compound, symmetry, case, theory, remark, pair association energy (negative favors association) [eV]
Cu4Al7NiO16, #35, dopants on nearby sites, r²SCAN, "doubtful: the cells may differ in a second way, such as a distortion that only some of them made, so their differences needn't come from the stated change", 0.551